Computed values

crystal  symmetry  functional  result
SiO2  P1  r²SCAN  hole eff. mass (c direction) 3.9 m_e; mh at 10° to [100] 22 m_e; hole effective mass mh* at 10° from the b* axis 28 m_e
Ba3Al2P4  Pnma  r²SCAN+rVV10  hole effective mass along the a axis 1.1 m_e; hole eff. mass (c direction) 1.3 m_e; hole effective mass along the b axis 2.0 m_e
C6H10ClN3  C2/c  r²SCAN+rVV10  hole effective mass at 6° from the a* axis 4.7 m_e; hole effective mass along the b axis 10 m_e; mh at 6° to [001] 11 m_e
CaV2O4  P21/c  r²SCAN+U  hole effective mass along a* 4.6 m_e; hole effective mass along the b axis 19 m_e; hole eff. mass (c direction) 28 m_e